{"formula": "native oxide of tungsten, modeled as amorphous WO3 with 4.1 OH per nm²", "case": "reaction butanal → butanal* (bound by its C and its O), lateral cell area: 1.46 nm²", "xc": "r²SCAN+rVV10", "remark": "not checked against measurements; one patch of a glass that a learned potential made", "energy change of reaction from isolated reactants to adsorbed products [eV]": -0.66}